- cubic O3Sc2 (Ia-3), H_i–H_i complex, defect charge 0, C1 point symmetry: RPBE at r2SCAN's lattice (remark: the structure may be metastable in r2SCAN) bond length H-H (at the defect) 0.746 Å